When the neutral Cu vacancy in Cu2AgMg3 in #123 (24-atom cell) is calculated with r2SCAN-L, the density of states within about 0.4 eV of the Fermi level is 0.326 states/eV per atom.

When a neutral Se vacancy (next to 4 Ni) in Ni5GaSe8 in I-4m2 (28-atom cell, from the pure elements) is calculated with MACE-MPA-0 (machine-learned potential), the defect formation energy is 1.59 eV.

We ran HISS on an Al2Au2Zr(100) slab in #129 (6.1 Å film) and found that its calculated band gap is 0.00 eV.

We ran r2SCAN+D3(BJ)-ATM on the neutral F vacancy in copper trifluoride in #182 (24-atom cell) and found that its largest spin moment on one atom is 1.153 μB.